scalar-relativistic r²SCAN run on isolated neutral Ne–Pd atom pair, state: lowest found, energy reference: free atoms (remark: not checked against measurements) finished: V(r = 1.1 Å) = 45.56 eV, V(r = 1.2 Å) = 28.50 eV, V(r = 1.3 Å) = 17.71 eV, V(r = 1.4 Å) = 10.96 eV, V(r = 1.5 Å) = 6.755 eV, V(r = 1.6 Å) = 4.153 eV